{"compound": "layer of (001)-oriented m-HfO2 with an amorphous SiO2 underlayer", "system": "Hf atom (bonded to 6 O at 2.04 to 2.17 Å; 2.1 Å from the defect's centre; 1.6 Å into the monoclinic HfO2 from the interface) at an O vacancy (charge +2; 3.4 Å into the monoclinic HfO2 from the interface) in a stack", "method": "DFT-HSE06", "remark": "one small model of the interface; atoms move off their sites; the defect has rebonded away from its first site", "IAO partial charge on Hf in the ground state [e]": 1.58}